| Compound | Symmetry | Method | Remark | Result |
|---|---|---|---|---|
| Sc$_{3}$TiNb$_{3}$N$_{8}$ | No. 166 | r²SCAN | - | states at the Fermi level per eV per atom of its element (Sc 3d) 0.16; states at the Fermi level per eV per atom of its element (Ti 3d) 0.32; states at the Fermi level per eV per atom of its element (Nb 4d) 0.59; states at the Fermi level per eV per atom of its element (N 2p) 0.10 |
| Sr$_{2}$RhP | No. 160 | r2SCAN+rVV10 | metallic, and in good metals electrons carry most of the heat | bulk over shear modulus 2.92; longitudinal sound speed 3.36 km/s; transverse sound speed 1.63 km/s; mean sound speed 1.83 km/s; Debye temperature 175 K; minimum lattice thermal conductivity 0.38 W/(m K) |
| V$_{2}$Se$_{3}$ | No. 11 | HSE | - | electron mass in the lightest direction 0.99 m_e; electron mass in the heaviest direction 1.9 m_e; electron density of states mass 0.83 m_e; effective density of conduction states at 300 K 1.9e+19 per cm³; hole mass 0.87 m_e; hole mass in the lightest direction 0.78 m_e |
| Ba$_{2}$V$_{3}$O$_{8}$(OH) | No. 11 | r2SCAN+U | - | shear modulus 39.7 GPa; Young's modulus 102 GPa; Poisson ratio 0.29; density 4.63 g/cm³; hydrostatic bulk modulus 81.3 GPa; universal anisotropy index 0.34 |
| CaLaGa$_{3}$O$_{7}$ | No. 4 | r²SCAN | - | electrons per atom (filled shells, La 5d) 1.1; band centre from the valence band top (filled shells, La 5d) -2.14 eV; electrons per atom (filled shells, La 4f) 0.2; band centre from the valence band top (filled shells, La 4f) -1.33 eV; electrons per atom (filled shells, Ga 4s) 0.5; band centre from the valence band top (filled shells, Ga 4s) -4.96 eV |
| Pb$_{2}$P$_{3}$O$_{10}$ | No. 8 | r²SCAN | - | nearest neighbours (P–O) 1.49 Å; nearest neighbours (Pb–O) 2.36 Å |
| MgFeTeO$_{6}$ | No. 149 | r2SCAN+U | - | nearest neighbours (Te–O) 1.93 Å; nearest neighbours (Fe–O) 1.94 Å; nearest neighbours (Mg–O) 2.16 Å |
| YNiP | No. 187 | r²SCAN | - | absorption of a small sphere in water (400 to 700 nm) 23 μm²/μm³; absorption of a small sphere in water (700 to 1350 nm) 6.1 μm²/μm³ |
| Sr6Pd2In | Immm | r²SCAN | - | states at the Fermi level per eV per atom of its element (Sr 4d) 0.61; states at the Fermi level per eV per atom of its element (Pd 4d) 0.098; states at the Fermi level per eV per atom of its element (In 5s) 0.023; states at the Fermi level per eV per atom of its element (In 5p) 0.82 |
| Ag$_{6}$Au$_{5}$ | No. 12 | r²SCAN | - | interband ε2 (0.5 eV) 88; interband ε2 (0.75 eV) 32; interband ε2 (1 eV) 15; interband ε2 (1.25 eV) 13; interband ε2 (1.5 eV) 11; interband ε2 (2 eV) 5.1 |
| PuNd2Ca3N6 | C2/m | r²SCAN | - | electron density of states mass 5.9 m_e; effective density of conduction states at 300 K 3.6e+20 per cm³; distance to the next conduction band of its spin 0.05 eV; distance to the conduction bottom of the other spin 0.50 eV; hole mass 1.5 m_e; hole density of states mass 1.4 m_e |
| Ca$_{2}$Ni$_{5}$C$_{3}$ | No. 127 | r²SCAN | - | unscreened plasma energy of free electrons 3.04 eV; least unscreened plasma energy over polarisations 2.97 eV; lowest plasmon 12.18 eV; plasmonic quality −ε1/ε2 at 633 nm 0.42; sunlight absorbed by an opaque piece 46 %; daylight through a 10 nm film 38 % |